We ran HSE06 hybrid DFT on the (010) surface of intermetallic IrCo$_2$Cu$_2$Al$_5$ (space group C2/m) (thickness t = 4.0 Å) and found that its density of states within about 0.2 eV of the Fermi energy is 0.398 states/eV per atom.